PBEsol predicts that the manganese impurity atom on the (111) facet of copper (Fm$\bar{3}$m) (unreconstructed stepped (332) surface, 11.7 Å wide terraces, close-packed B steps with triangular microfacets, one first-layer Cu at the terrace center replaced by Mn every 7.6 Å parallel to the step) has a vertical distance above the unrelaxed terrace plane of 0.11 Å and a minimum Mn-Cu distance of 2.53 Å.
PBEsol predicts that the silver impurity atom on the (0001) facet of elemental ruthenium (P6$_3$/mmc) (unreconstructed, B-type step (close-packed, triangular microfacet) on the vicinal (01$\bar{1}$9) surface, mean terrace width 10.5 Å, alternating A and B steps, one Ag per 8.1 Å of step edge, Ag adatom at an fcc hollow site on the terrace) has a vertical distance above the unrelaxed terrace plane of 2.16 Å and a minimum Ag-Ru distance of 2.71 Å.
PBEsol predicts that adsorbed atomic O on the (111) surface of Pt (Fm-3m) (unreconstructed, with the B step (close-packed, with a triangular microfacet), on the vicinal (332) surface with terraces 12.8 Å wide, one O per 8.3 Å of step, with O in the terrace's middle, in an fcc hollow, bonded to 3 Pt of the terrace) has a vertical distance above the unrelaxed terrace plane of 1.20 Å and a minimum O-Pt distance of 2.02 Å.
PBEsol gives adsorbed atomic Cl on the (111) surface of Ag (Fm-3m) (unreconstructed, with the A step (close-packed, with a square microfacet), on the vicinal (557) surface with terraces 14.1 Å wide, one Cl per 8.6 Å of step, with Cl in the terrace's middle, in an hcp hollow, bonded to 3 Ag of the terrace) a vertical distance above the unrelaxed terrace plane of 1.99 Å and a minimum Cl-Ag distance of 2.60 Å.
PBEsol predicts that the O adatom on the (111) surface of elemental rhodium (Fm$\bar{3}$m) (O in a mid-terrace fcc site on unreconstructed vicinal (332), coordinated to 3 terrace Rh, close-packed B-type steps (triangular microfacet), terrace width 12.3 Å, one O per 8.0 Å of step) has a vertical distance above the unrelaxed terrace plane of 1.23 Å and a minimum O-Rh distance of 1.98 Å.